Computed values

With transition-state theory on optB88-vdW//r²SCAN+rVV10 (no better than guessing on published processes), we obtain for the initial uptake of WCl5 after the inhibitor aniline (100 Pa; a full layer wherever it stays) on clean W(110) vs. amorphous SiO$_2$ with 4.1 OH/nm² (partial pressure of the precursor: 10 Pa) (remark: r2SCAN+rVV10 missed its lab check on sticking probabilities; first steps on ideal surfaces, not a film's selectivity; one patch of a glass that a learned potential made; the slab has a lower form; this approach missed its lab check on selectivity; uptake on W(110) may be too high) a log10(R_W(110)/R_SiO$_2$) for uptake at 250 °C of 0.1, a log10(R_W(110)/R_SiO$_2$) for uptake at 400 °C of 0.7 and a log10(R_W(110)/R_SiO$_2$) for uptake at 550 °C of 1.2.